Computed values

We ran HISS on AgAuTi2 (Pmm2, #25) (superlattice period 3 + 3) and found that its calculated bandgap energy is 0.00 eV. When AgCuSc2 (Cmcm, #63) is calculated with AM05, the calculated bandgap energy is 0.00 eV. When GdYIn2Al4 (P4/mmm) (1 + 1 superlattice) is calculated with hybrid DFT (HSE06), the calculated bandgap energy is 0.00 eV. When Pb3S2Se2Sn (Pmm2, #25) (superlattice period 1 + 1) is calculated with PBE0, the calculated bandgap energy is 1.43 eV. We ran LAK on AsPRu3 (P3m1, #156) (superlattice period 1 + 1) and found that its calculated bandgap energy is 0.00 eV. When Ag2AsMg2P (P4/nmm, #129) (superlattice period 2 + 2) is calculated with r2SCAN+D3(BJ), the calculated bandgap energy is 0.00 eV. When K2O6TiZr (Cm, #8) (superlattice period 1 + 1) is calculated with LDA+U, the calculated bandgap energy is 2.47 eV. We ran hybrid DFT (HSE06) on AgCdY2 (Fm-3m, #225) and found that its calculated bandgap energy is 0.00 eV.